According to r2SCAN meta-GGA, Hf2ZrGeO8 (space group #12) has a calculated band gap of 2.95 eV.

According to DFT (PBEsol), AgCu2BiF8 (space group #82) (ε_[110] = -1.2%, uniaxial) has a strain-induced change in total energy of 0.697 meV atom⁻¹ and a uniaxial stress σ (positive in tension) of -1.241 GPa.